First-principles data

Task: estimate the GGA-PBEsol result for a Ru substitutional on Al (Ru_Al) in wurtzite AlN (space group No. 186) (charge state -2, 3 unpaired electrons).
Answer: minimum ruthenium–nitrogen separation r_min 2.11 Å, radial force constant of the shortest Ru–N pair 6.4 eV/Å², Ru–N distance (2nd to 4th nearest N atoms) 2.18 Å and radial force constant kr between Ru and each of the 2nd to 4th closest neighbouring N atoms 5.1 eV/Å²